- aqueous [Cu(C2H7NO)(OH)], linear, singlet, ligand bound by 1 amine N, protonated at alcohol O; ligand, in any protonation state: ethanolamine: ωB97M-V/SMD//B3LYP-D4 with no outer waters HOMO energy -8.800 eV, lowest unoccupied molecular orbital (LUMO) energy (state may be diffuse) 0.841 eV, ΔG_solv (implicit solvent) -103.9 kJ mol⁻¹, total dipole μ_tot 8.94 D
- dissociative electron capture by gaseous SiHFClBr to give SiHClBr⁻ and atomic fluorine: B2GP-PLYP-D3(BJ)//ωB97X-D3(BJ) (remark: not checked against measurements) minimum energy thermochemically required for the reaction at 0 K 4.14 eV
- orthorhombic HfO2 (Pca21), oxygen-hydrogen pair (O_i–H_i), charge +1, at a 3-fold site of O, C1 symmetry: RPBE at r²SCAN's lattice (remark: the structure may be metastable in r2SCAN) hydrogen–oxygen bond distance in the defect center 0.977 Å, H···A distance (A = nearest acceptor faced by the defect H, here O) 2.09 Å, oxygen–oxygen bond distance in the defect centre 1.462 Å
- Ir + Hg system (two neutral atoms in free space), lowest electronic state found, positive if the Hg end is positive: scalar-relativistic r²SCAN electric dipole moment μ(r = 1.6 Å) 0.77 D, electric dipole moment μ(r = 1.8 Å) 0.75 D, electric dipole moment μ(r = 2 Å) 1.41 D, electric dipole moment μ(r = 2.2 Å) 0.20 D, electric dipole moment μ(r = 2.4 Å) 0.40 D, electric dipole moment μ(r = 2.6 Å) 0.59 D
- RuO4* → RuO3* + O* on Ru(0001) already carrying 11.8 × 10¹⁴ Si adatoms/cm², 1.02 nm² cell: harmonic transition-state theory on rev-vdW-DF2 (remark: this method missed its lab check on clean surfaces' barriers; it may split as it lands; the layer has a lower arrangement that the search missed; the barrier may be too high, as the path starts above the reactants' lowest state; the saddle has no imaginary mode on a rigid slab; the surface itself rearranges; the layer rearranges into a lower form than its reference; may be too fast, as any rise to the separated fragments isn't counted) log10(kf/s⁻¹) at 200 °C 9.1, log10(kf/s⁻¹) at 300 °C 9.8, log10(kf/s⁻¹) at 400 °C 10.3
- amorphous indium gallium zinc oxide with an atomic ratio of In:Ga:Zn = 1:1:2, O atom (bonded to 1 Ga and 2 Zn; 3.20 Å from the defect) at an O vacancy (charge 0; the missing O was bonded to 1 In, 1 Ga and 2 Zn; nearest metals Ga at 1.7 Å, Zn at 1.7 Å, In at 1.8 Å, Zn at 2.3 Å and In at 3.4 Å): DFT (r2SCAN) (remark: not checked against measurements; a learned potential made the glass; with the core hole its sign may differ) initial-state oxygen 1s core-electron binding energy minus its mean value in the film without defects -0.48 eV, O 1s binding energy shift without final-state effects, relative to the same atom in the absence of the defect -0.13 eV
- amorphous InGaZnO4, Ga atom (bonded to 4 O; 2.99 Å from the defect) at interstitial H (charge +1; as a hydroxyl; nearest metals Ga at 2.4 Å, Zn at 2.5 Å, Zn at 2.7 Å, Zn at 2.8 Å and Ga at 2.9 Å): HSE06 on r²SCAN geometries (remark: such values missed their lab check; a learned potential made the glass; includes a lasting rearrangement of the glass) ⁷¹Ga C_Q 23.1 MHz
- monoclinic Ga2O3, vacancy-nitrogen pair (Va_O–N_O), charge +2, spin 1/2, on the O site with 4 Ga at a mean 2.01 Å and the O site with 3 Ga at a mean 1.87 Å, about C1 symmetry, nucleus: N with 3 Ga at 1.89 to 1.93 Å, part of the defect and with the most spin: r²SCAN on HSE06 geometries (remark: in a test radical the isotropic part was over 25% off the all-electron value) ¹⁴N Fermi contact hyperfine constant 64.9 MHz, ¹⁴N dipolar HFCC A_dip (A∥ = A_iso + 2A_dip) 41.0 MHz